crystal & system & functional & remark & estimated outward translational kinetic energy of emitted HfF$_2$(OH)$_2$ far from the surface, given a recoil of 13.9 eV [eV] \\
\hline
amorphous HfO$_2$ surface with 6.7 nm⁻² OH, modified by OH→F replacement at 3.3 nm⁻² & recoil ejection of HfF2 from the surface, collective kick of the HfF$_2$ unit (shared ligands in) along the surface normal, outward, 4 Hf–O and 1 F–Hf bonds to the surface, Hf at −1.91 Å relative to the highest atom, 1.19 nm² cell, 0 K & r²SCAN molecular dynamics & not checked against measurements; may be off, as the trajectory didn't conserve energy well; a learned potential made the glass & 0.31 \\